Simulation summary

| formula | symmetry | theory | calculated direct band gap [eV] | measured |
|---|---|---|---|---|
| α-quartz GeO2 | P3121 | HSE06 hybrid DFT | 5.53 | band gap 6.6 eV (hexagonal, quartz type) |
| AgHg2GaS4 | I-42m | HSE06 hybrid DFT | 1.22 | - |